{"compound": "Cu4In3Sn", "space_group": "Pmm2, No. 25", "method": "r2SCAN+SOC", "density of states N(E) averaged over approximately EF ± 0.4 eV [states/eV per atom]": 0.303}
{"compound": "Ni6AuIn4Bi", "space_group": "P-6m2, No. 187", "system": "tin-for-indium substitution (site 2 of 3), 1/12 substitution", "method": "HSE", "density of states N(E) averaged over approximately EF ± 0.4 eV [states/eV per atom]": 0.361}